ordered Ga0.6In0.4Sb (space group R3m, no. 160), Ge incorporated on the Sb sublattice (Ge_Sb) (site 5 of 5), 20% Ge-doped; PBEsol; DOS near EF (about ±0.4 eV) 0.249 states/eV per atom
ordered Hf0.4Zr0.2Ti0.4N (space group C2/m, no. 12), neutral Hf antisite on the Ti site (Hf_Ti), periodic cell with 30 atoms; r2SCAN+SOC; DOS near EF (about ±0.4 eV) 0.364 states/eV per atom